First-principles data

tetragonal KAg₂PS₄ (I4̄2m) | r2SCAN | K RMS displacement per axis at 298 K: 0.153 Å | Ag RMS displacement per axis at 298 K: 0.194 Å | P RMS displacement per axis at 298 K: 0.105 Å | S RMS displacement per axis at 298 K: 0.133 Å
tetragonal Cs₃ZnH₅ (I4/mcm), electrons as charge carriers | r²SCAN+SOC | Seebeck coefficient at 300 K and a carrier concentration of 1e+18 cm⁻³: -572 uV/K | Seebeck coefficient at 300 K and a carrier concentration of 1e+19 cm⁻³: -375 uV/K | Seebeck coefficient at 300 K and a carrier concentration of 1e+20 cm⁻³: -187 uV/K | Seebeck coefficient at 300 K and a carrier concentration of 1e+21 cm⁻³: -51 uV/K
monoclinic Rb₃VO(CO₃)(O₂)₂ (Cm) | r2SCAN | maximum polar-mode LO frequency ωLO: 1619 1/cm
orthorhombic SrMg₂WN₄ (Pmn2₁), at 300 K | r2SCAN | median phonon MFP for thermal transport: 110 nm | median group velocity of heat-carrying phonons: 3.1 km s⁻¹ | thermal-conductivity-weighted median phonon lifetime: 27 ps
Zn4Ta2O9 (P-3c1) | r2SCAN | Zn RMS displacement per axis at 0 K: 0.044 Å | Ta RMS displacement per axis at 0 K: 0.028 Å | O RMS displacement per axis at 0 K: 0.055 Å
hexagonal TmAgSn (P6₃mc), hole transport | HSE06 | Seebeck coefficient at 600 K and a carrier concentration of 1e+18 cm⁻³: -21 uV/K | Seebeck coefficient at 600 K and a carrier concentration of 1e+19 cm⁻³: -21 uV/K | Seebeck coefficient at 600 K and a carrier concentration of 1e+20 cm⁻³: -21 uV/K | Seebeck coefficient at 600 K and a carrier concentration of 1e+21 cm⁻³: 8 uV/K
trigonal Sr₅Ta₄O₁₅ (P3̄m1), electrons as charge carriers | r²SCAN+SOC | highest power factor normalised by the relaxation time at 300 K with a Seebeck coefficient of magnitude no less than 100 microvolts per K: 4.3 ×10¹⁰ W/(m K² s)
Ga2O(PO4) (P-1), at 600 K | r2SCAN | phononic part of the thermal conductivity: 1.8 W/m·K | kL (no isotope scattering): 1.8 W/m·K | phonon thermal conductivity for a grain size of 100 nm: 1.7 W/m·K | phonon thermal diffusivity: 0.54 mm²/s | isochoric volumetric heat capacity: 3.42 MJ/(m³ K) | anharmonic phonon linewidth as a percentage of phonon frequency (weighted by heat capacity): 7.4
G-phase Zr₆Co₇Al₁₆ | r2SCAN | Zr RMS displacement per axis at 0 K: 0.036 Å | Co RMS displacement per axis at 0 K: 0.040 Å | Al RMS displacement per axis at 0 K: 0.048 Å
rhombohedral BiAlF₆ (R3̄), hole transport | HSE06+SOC (remark: The holes are so heavy that they may hop rather than move in bands, which the calculation assumes) | maximum S²σ/τ at 300 K: 11 ×10¹⁰ W/(m K² s) | maximum S²σ/τ at 600 K: 13 ×10¹⁰ W/(m K² s) | maximum S²σ/τ at 900 K: 11 ×10¹⁰ W/(m K² s)
Lu3(SeO3)4F (P63) | r2SCAN | ΔEf: -2.17 eV per atom
cubic Ba₂HfSnO₆ (Fm3̄m), electrons as charge carriers | HSE06+SOC | Seebeck coefficient at 300 K and a carrier concentration of 1e+18 cm⁻³: -364 uV/K | Seebeck coefficient at 300 K and a carrier concentration of 1e+19 cm⁻³: -178 uV/K | Seebeck coefficient at 300 K and a carrier concentration of 1e+20 cm⁻³: -68 uV/K | Seebeck coefficient at 300 K and a carrier concentration of 1e+21 cm⁻³: -34 uV/K